formula	space group	system	theory	ground-state Bader charge of Se [e]	defect-induced change in the Bader charge on selenium [e]
2H-WSe2	P63/mmc	O on Se's site next to O on Se's site, 2H polytype, at the measured lattice, charge 0, atom: Se with 3 W at 2.52 to 2.55 Å and 1 O at 3.23 Å, 3.2 Å from the defect	DFT (r2SCAN)	-0.55	0.00